crystal & symmetry & system & functional & remark & result \\
\hline
In-Ga-O in the amorphous phase (In:Ga at. ratio 1:1) & - & O atom (bonded to 2 In and 2 Ga; 3.06 Å from the defect) at an O vacancy holding one H (charge -1; as H on metal; the missing O was bonded to 1 In and 2 Ga; nearest metals In at 1.5 Å, Ga at 1.7 Å, Ga at 2.7 Å, Ga at 3.5 Å and In at 3.7 Å) & DFT-r2SCAN & such values missed their lab check; a learned potential made the glass; metals trap two of the electrons, and in HSE06 such forms are almost never as stable as charge +1 & oxygen-17 quadrupolar coupling C_Q -2.55 MHz; asymmetry parameter of the nuclear quadrupole interaction 0.75 \\
the gas-phase reaction WF6 + Si(OCH3)(OSiH3)3 → W(CH3O)F5 + SiF(OSiH3)3 & - & second reactant: a molecular model of a methoxy group; surface modeled: silica & r2SCAN-D4//ωB97X-D3(BJ) & not checked against measurements & ΔrH(298 K) -50.4 kJ/mol \\
GaAs & F-43m, no. 216 & substitutional C on the As site at the Ga core of the Lomer edge dislocation, Burgers vector 1/2⟨110⟩, line along ⟨110⟩, glide plane (001), core structure: 5/7 ring, one defect per 16.0 Å of line & dielectric-dependent r2SCAN hybrid on r2SCAN geometries & the same calculation in r2SCAN missed its lab check in Si; includes the potential of a charged line, which depends on the cell; the crystal between the cell's cores is strongly sheared & dislocation binding energy of the defect with charge -1, positive if attractive 0.43 eV \\
bare TiN(100) & - & MoCl5 adsorbed on a full inhibitor layer of aniline (bound by aniline → C6H6N* + ½ H2; 4.5 per nm²), 1.78 nm² cell & rev-vdW-DF2//r2SCAN+rVV10 & not checked against measurements; it binds more strongly between the inhibitors; its electronic state is in doubt; the adsorbed precursor is ionized, so this holds only at about one per cell & adsorption energy for molecular (undissociated) adsorption, negative if favorable -0.95 eV \\
amorphous organosilicate dielectric (SiCOH) containing one -CH3 group per silicon atom (simulated as Si22C22O33H66) & - & reaction Si-O + H2 → Si-H + H-O of one molecule with one Si-O bond, at one 1.63 Å bond picked for a low product, with the attacked Si bonded to 3 O and 1 C, and the leaving O to 2 Si at an angle of 135° to the bond & PBE0-D3(BJ) on r2SCAN+rVV10 geometries & the glass is a bond-switching model & calculated Eg(Γ) before the molecule arrives 7.66 eV; calculated cell bandgap at the Γ point with the molecule adjacent, prior to reaction 7.68 eV; calculated gamma-point energy gap of the simulation cell at the TS geometry 6.75 eV; calculated Γ–Γ gap of the periodic cell in the product configuration 7.67 eV \\
a-Si3N4 with 4.3 NH2/nm² and 4.3 NH/nm² & - & MoCl5 adsorbed on a full inhibitor layer of benzotriazole (bound by benzotriazole + NH2* → C6H4N3* + NH3; 3.4 per nm²), 1.16 nm² cell & optB88-vdW//r2SCAN+rVV10 & not checked against measurements; one patch of a glass that a learned potential made; the slab has a lower form & adsorption energy for molecular (undissociated) adsorption, negative if favorable -0.92 eV \\
neutral Nb atom interacting with a second neutral Nb atom in vacuum & - & lowest electronic state found, relative to the separate atoms & scalar-relativistic LDA & not checked against measurements & energy relative to the separated atoms at R = 0.3 Å 10141.6 eV; energy relative to the separated atoms at R = 0.35 Å 6846.7 eV; energy relative to the separated atoms at R = 0.4 Å 4874.9 eV; energy relative to the separated atoms at R = 0.45 Å 3433.7 eV; energy relative to the separated atoms at R = 0.5 Å 2455.9 eV; energy relative to the separated atoms at R = 0.6 Å 1363.6 eV \\
CCHCHO on Cu(111) & - & - & RPBE//rev-vdW-DF2 & the same calculation in rev-vdW-DF2 missed its lab check & E_f [CH4(g)/H2O(g)/H2(g) reference] 6.17 eV \\
gaseous Ta(NMe2)⁻ & - & quartet, anion of: (dimethylamido)tantalum & B2GP-PLYP-D3(BJ)//ωB97X-D3(BJ) & the doublet is spin-contaminated, so the true gap may differ much & ΔEel(quartet → doublet) 0.56 eV \\
second intermediate in the aqueous cleavage of the Ge-Si bond of GeF3-SiH3 (a cluster model of SiGe) by F⁻ & - & 3 further explicit waters, etchant at 1 mol/L, associative path; at this point: adduct & ωB97M-V/SMD//B3LYP-D4 & - & Wiberg index of the scissile Ge–Si bond to the leaving group 0.89; intrinsic atomic orbital (IAO) charge on the Ge center 1.46 e; IAO atomic charge on the departing Si atom 0.37 e; Wiberg bond index of the newly formed Ge–O bond 0.29 \\
single tin adatom on suspended monolayer ZrS2 (1T polytype) without defects & - & - & HSE06+rVV10 on r2SCAN+rVV10 geometries & not checked against measurements; assumes that the spin changes freely & permeation barrier across the sheet, referenced to the landing site 3.83 eV \\
monoclinic HfO2 & - & Ag_{i}, in its lowest form at each charge & DD-r2SCAN & not checked against measurements & (3+/2+) thermodynamic transition level above the valence band edge 1.42 eV; pressure dependence of the (+3/+2) level above EV, d(ET − EV)/dP -1 meV/GPa; ∂(E_CBM − ε(+3/+2))/∂P 9 meV/GPa \\
pristine C54 TiSi2(001) & - & C atom (bonded to H, 2 C and Ru; one of 4 alike) of intact adsorbed RuCp2, coverage 0.64 per nm² & r2SCAN ΔSCF on r2SCAN+rVV10 geometries & not checked against measurements; the thin slab distorts; the surface is metastable, as it has a lower form; partly dissociated, with a bond stretched by over 18% & C 1s core-level shift relative to C bonded to H, 2 C and Ru in gas-phase RuCp2 (adsorbate-free surface's work function added) -1.46 eV; initial-state part of the C 1s shift (relative to C bonded to H, 2 C and Ru in gaseous RuCp2, after adding the adsorbate-free surface's work function) 0.72 eV; final-state (screening) part of the C 1s shift (relative to C bonded to H, 2 C and Ru in gaseous RuCp2, after adding the adsorbate-free surface's work function) -2.18 eV \\
gas-phase ion-pair dissociation e⁻ + RuI2(CO)2 → RuI(CO)2⁺ + I⁻ + e⁻ & - & - & r2SCAN-D4//ωB97X-D3(BJ) & not checked against measurements & thermochemical threshold at 0 K 7.63 eV \\
InP & - & H_{i}–V_{In} center, in its lowest form at each charge & DD-r2SCAN & - & lowest principal elastic dipole moment at charge -2 and EF = Ev (positive sign: defect expands the lattice) -7.3 eV; second-largest principal value of the elastic dipole tensor Pij at q = -2 with the Fermi level at the valence band edge (positive sign for expansion) -5.2 eV; elastic dipole tensor, max. principal value (q = -2, EF at VBM, > 0 for expansion) -5.2 eV \\
NiSi & Pnma, no. 62 & freestanding (100) thin film (t = 1.79 nm), 28 atomic layers, both faces Si-terminated and cut 0.87 Å above the next Ni layer, 300 K, current along [010] & PBEsol on rescaled r2SCAN geometries & not checked against measurements & G_ball/W 12.7 G₀/nm; ballistic Landauer conductance per cross-sectional area G/A 0.551 ×10¹⁵ S/m²; per-area ballistic conductance ratio (G/A)/(G/A)_bulk 0.953; conductivity ratio σ/σ_bulk assuming equal, constant relaxation times 0.581 \\
rutile SnO2 & P42/mnm, no. 136 & V_{O}, in its lowest form at each charge & DFT-r2SCAN & not checked against measurements & lowest principal elastic dipole moment at charge +2 and EF = Ev (positive sign: defect expands the lattice) -8.0 eV; second-largest principal value of the elastic dipole tensor Pij at q = +2 with the Fermi level at the valence band edge (positive sign for expansion) 6.4 eV; elastic dipole tensor, max. principal value (q = +2, EF at VBM, > 0 for expansion) 8.8 eV \\
Cl–H bond scission in adsorbed HCl to give adatoms on carbon-precovered Mo(110) (5.3 C atoms/nm²) & - & 1.12 nm² cell & harmonic transition-state theory on rev-vdW-DF2 & this method missed its lab check on clean surfaces' barriers; an adsorbed state may be short-lived; the layer has a lower arrangement that the search missed; the saddle is mainly another motion than the bond's breaking & log10 of the forward rate constant in s⁻¹ at 200 °C 12.3; log10 of the forward rate constant in s⁻¹ at 300 °C 12.4; log10 of the forward rate constant in s⁻¹ at 400 °C 12.5 \\
gaseous TaBr & - & name: tantalum monobromide & ωB97X-D3(BJ) & a ground state's spin is unsure & tantalum–bromine distance 2.400 Å \\
gas-phase reaction CoI2 + H2 → CoHI + HI & - & - & PBE0-D3(BJ) & not checked against measurements; spin-orbit coupling is treated only roughly & ΔH_rxn at 298 K 165.1 kJ/mol; molar reaction entropy Δ_rS_m at 298 K and 1 bar 43 J/(mol K) \\
a free-standing (111) film of 5 cation layers cut from polar orthorhombic (Pca21) ZrO2 & - & polar axis c, at +1.5% biaxial strain, bare & LDA on r2SCAN+rVV10 geometries & not checked against measurements & excess energy of the equally strained parent bulk over the zero-strain bulk monoclinic polymorph (P21/c) 77.5 meV per cation; vacuum level difference between the polar faces (positive minus negative) -1.08 eV \\
gaseous SiMe2(OEt)⁻ & - & singlet, anion of: ethoxodimethylsilicon & ωB97X-D3(BJ) & - & net Hirshfeld charge on the Si atom -0.10 e; stockholder (Hirshfeld) charge on each methyl ligand -0.27 e; Hirshfeld charge on the ethoxy ligand -0.37 e \\
4-layer WS2 slab with the stacking sequence AbA BcB AbA BcB & - & sites lettered from the bottom, anions in capitals & rev-vdW-DF2 & not checked against measurements & calculated VBM–CBM gap 1.1 eV \\
H migration at Pd(111) (toward the bulk) & - & 1.7 H atoms/nm², from its most stable site on the surface to that up to 2.15 Å deep, no tunneling & BEEF-vdW + harmonic transition-state theory on rescaled rev-vdW-DF2 geometries and vibrations & - & log₁₀ k (T = 200 °C, k in s⁻¹) 9.4; log₁₀ k (T = 300 °C, k in s⁻¹) 10.1; log₁₀ k (T = 400 °C, k in s⁻¹) 10.6 \\